First-principles data

Compound & Symmetry & System & Functional & Remark & Result \\
\hline
Zr(NEtMe)4 adsorbed on dried amorphous SiO2, with strained, exposed Si and 1.4 free OH per nm² & - & adsorbed without dissociation, 0.69/nm² & r²SCAN+rVV10 & one small patch, and a learned potential made the glass; the surface is metastable, as it has a lower form; at best metastable, as a reacted form is lower in r2SCAN+rVV10 & net charge of the adsorbed species by Bader partitioning 0.07 e; adsorption-induced vacuum level shift -0.90 eV \\
γ-MoC & P$\bar{6}$m2, No. 187 & - & RPBE//rev-vdW-DF2 & not checked against measurements & Gibbs free energy of formation at 200 °C (harmonic approximation) -0.111 eV/atom; Gibbs free energy of formation at 300 °C (harmonic approximation) -0.109 eV/atom; Gibbs free energy of formation at 400 °C (harmonic approximation) -0.106 eV/atom \\
polar o-phase (Pca21) ZrO$_2$ (001) film with 6 layers of metal ions and vacuum on both sides & - & polar axis along c, N substituted for O on the positive face and F for O on the negative face, 1 of each per 27 Å² cell & HSE06 on r²SCAN+rVV10 geometries & not checked against measurements; rough, as the bare film leaves this phase & energy change from the bare film (per pair of charges put on the faces, taking up HF and NH3 and giving off H2O, negative if favorable) 1.886 eV \\
WCl$_5$/anatase-TiO$_2$(101), clean surface & - & adsorbed without dissociation, 0.86/nm² & r²SCAN+rVV10 & - & shortest Cl-Ti bond length between adsorbate and surface 2.54 Å; shortest W-O bond length between adsorbate and surface 1.83 Å; maximum adsorption-induced W–Cl bond length change 0.286 Å \\
amorphous oxide of Ga and Zn in the atomic ratio 2:1 & - & O atom (bonded to 2 Ga and 1 Zn; 3.53 Å from the defect) at an O vacancy holding two H (charge +2; as one H on metal and a hydroxyl; the missing O was bonded to 3 Ga; nearest metals Ga at 1.6 Å, Ga at 2.0 Å, Ga at 2.7 Å, Ga at 3.4 Å and Ga at 3.4 Å) & r²SCAN & such values missed their lab check; a learned potential made the glass; includes a lasting rearrangement of the glass & NQCC C_Q for ¹⁷O 4.55 MHz; asymmetry η$_Q$ of the quadrupole coupling tensor 0.70 \\
amorphous oxide of In and Ga in the atomic ratio 1:2 & - & O atom (bonded to 2 In and 2 Ga; 2.61 Å from the defect) at interstitial H (charge -1; as H on metal; nearest metals Ga at 1.8 Å, In at 1.9 Å, In at 2.7 Å, Ga at 2.9 Å and Ga at 3.4 Å) & LAK on r²SCAN geometries & such values missed their lab check; a learned potential made the glass; usually not the lowest form at this charge & NQCC C_Q for ¹⁷O -1.97 MHz \\
clean ruthenium (0001) surface & - & reaction Ru(EtCp)2 → C14H17Ru* + H* (by C-H scission; Ru(EtCp)2 = bis(ethylcyclopentadienyl)ruthenium) at a full inhibitor layer of acetylacetone (enol) (bound by Hacac → C5H7O2* + ½ H2; 2.5 per nm²), less one molecule per cell,, simulation cell cross-section 1.57 nm² & optB88-vdW//r²SCAN+rVV10 & not checked against measurements & transition-state energy relative to the separated reactants -0.24 eV; activation energy from the adsorbed state 0.97 eV; change in transition-state energy due to the inhibitor (inhibited − uninhibited, most favorable site on each) 1.43 eV; reaction energy from the separated reactants to the adsorbed products -0.84 eV \\
orthorhombic Hf0.5Zr0.5O2(100) on amorphous SiO2 & - & Zr atom (bonded to 7 O at 1.97 to 2.54 Å; 2.2 Å from the defect's centre; 1.3 Å into the orthorhombic Hf0.5Zr0.5O2 from the interface) at an O vacancy (charge +2; 0.4 Å into the orthorhombic Hf0.5Zr0.5O2 from the interface) in a stack & HSE & one small model of the interface; the alloy is an ordered stand-in; atoms move off their sites & ground-state intrinsic atomic orbital charge q$_{IAO}$ of Zr 1.60 e \\
aqueous-phase reaction of HF, aided by H$_3$O⁺, with the silicon nitride model compound Si(NH$_2$)(OH)$_2$-N(SiH$_3$)$_2$ to break the Si–N bond & - & associative mechanism, 3 additional explicit waters, preformed etchant complex at 1 mol/L & LC-ωPBE-D3(BJ)/SMD//B3LYP-D4 & this method missed its lab check & Gibbs free energy of the reactant complex relative to the separated reactants at 25 °C -13.8 kJ mol⁻¹; Gibbs free energy difference ΔG at 25 °C of transition state 1 (Si-F formation accompanied by H transfer) with respect to the sum of the isolated reactants -1.4 kJ mol⁻¹; ΔG of the first intermediate (adduct) vs. separated reactants at 25 °C -39.5 kJ mol⁻¹; Gibbs free energy change from the isolated reactants to the second transition state (hydrogen transfer) at 25 °C -16.6 kJ mol⁻¹; G$_{rel}$ of intermediate 2 (adduct, 25 °C, reference: reactants at infinite separation) -48.7 kJ mol⁻¹; ΔG(TS3, Si–N cleavage) vs. separated reactants at 25 °C -29.3 kJ mol⁻¹ \\
reaction Ta((CH3)3CN)(N(CH3)2)2(NH3)* → Ta((CH3)3CN)(N(CH3)2)2* + NH3* on N-terminated ε-TaN(10-11) & - & - & optB88-vdW//rev-vdW-DF2 & this method puts whole depositions too far uphill & ΔE$_{rxn}$ (species adsorbed separately) -1.35 eV \\
amorphous InGaZnO$_4$ & - & Zn atom (with a share of the trapped electrons; neighbours O at 1.99, 2.02, 2.04 and 2.19 Å; nearest metal In at 2.73 Å; 2.15 Å from the defect) at an O vacancy (charge 0; the missing O was bonded to 2 In, 1 Ga and 1 Zn; nearest metals In at 2.1 Å, Zn at 2.2 Å, In at 2.3 Å, Ga at 2.4 Å and Zn at 3.3 Å) & LAK on r²SCAN geometries & such values missed their lab check; a learned potential made the glass & ⁶⁷Zn quadrupole coupling C_Q (eQV_zz/h) 9.5 MHz; asymmetry η$_Q$ of the quadrupole coupling tensor 0.19 \\
single Al antisite atom on the Ni sublattice, 4.3 Å beneath the Al-terminated (100) surface of NiAl & - & - & rev-vdW-DF2 & - & Al z-coordinate relative to the top atoms of the clean slab (positive towards vacuum) -4.18 Å; Al displacement from the ideal lattice site 0.13 Å; r(Al–nearest Ni) 2.56 Å; Al–Al separation to the closest aluminum atom 2.63 Å; Bader charge of the aluminum atom 0.32 e; largest shift in a host atom's position 0.28 Å \\
gas-phase cleavage of the parent ion SiH$_3$Br⁺ into the fragment ion SiH$_3$⁺ and atomic Br & - & - & ωB97M-V//ωB97X-D3(BJ) & not checked against measurements & energy change on dissociation at 0 K 1.41 eV \\
gas-phase dissociative electron attachment e⁻ + SiCl2(OMe) → SiCl(OMe)⁻ + Cl & - & - & ωB97M-V//ωB97X-D3(BJ) & not checked against measurements & thermochemical onset at 0 K 2.23 eV \\
amorphous Ga-Zn oxide (Ga:Zn = 1:1) & - & O atom (bonded to 3 Ga and 1 Zn; to 2 Ga and 1 Zn without the defect; 3.50 Å from the defect) at an O vacancy holding two H (charge 0; as two H on metals; the missing O was bonded to 2 Ga and 2 Zn; nearest metals Ga at 1.9 Å, Zn at 2.3 Å, Zn at 2.7 Å, Zn at 3.0 Å and Ga at 3.0 Å) & r²SCAN & such values missed their lab check; a learned potential made the glass & NQCC C_Q for ¹⁷O -4.17 MHz; asymmetry η$_Q$ of the quadrupole coupling tensor 0.24 \\
the gas-phase dissociative ionization e⁻ + IrMe(CO) → Ir(CO) + CH3⁺ + 2 e⁻ & - & - & r²SCAN-D4//ωB97X-D3(BJ) & not checked against measurements & thermochemical onset at 0 K 12.51 eV \\